| Crystal | Symmetry | Method | Remark | Energy of mixing from Y2AgO2 and Lu2AgO2 in the I4/mmm structure [meV/atom] |
|---|---|---|---|---|
| Y3LuAg2O4 | Amm2 | r2SCAN-L | doubtful: it includes the strain energy of another functional's geometry | 1.285 |